DFT results

r2SCAN gives a neutral Au vacancy (8-fold site) in Au₆Cu (space group P4/mmm) (28-atom supercell, Cu-rich conditions) a formation enthalpy of 1.0 eV.

PBEsol gives a neutral Cu vacancy in Ti₂Ir₂CoCuAl₂ (space group P4̄m2) (32-site supercell, all Δμ = 0 relative to the elemental phases) a formation enthalpy of 0.4 eV.

r2SCAN predicts that a neutral Al vacancy (next to 3 As and 1 Sb) in InAl₃As₃Sb (space group P1) (32-site supercell, all Δμ = 0 relative to the elemental phases) has a formation enthalpy of 4.0 eV.

optB88-vdW gives a neutral N vacancy (next to 1 Si) in HfGe₄SiN₈ (space group R3m) (28-site supercell, all Δμ = 0 relative to the elemental phases) (remark: doubtful: it includes the strain energy of another functional's geometry) a formation enthalpy of 2.4 eV.